{"formula": "the reaction Ru(tmm)(CO)2* → Ru(CO)2* + tmm* on Ru(10-15)", "case": "tmm: trimethylenemethane", "xc": "harmonic transition-state theory on RPBE//rev-vdW-DF2", "remark": "the saddle is mainly another motion than the bond's breaking", "log10(k_1/s⁻¹), forward step, T = 200 °C": 10.2, "log10(k_1/s⁻¹), forward step, T = 300 °C": 10.7, "log10(k_1/s⁻¹), forward step, T = 400 °C": 11.0, "log10 of the reverse rate constant in s⁻¹ at 300 °C, per site at unit coverages": 6.2}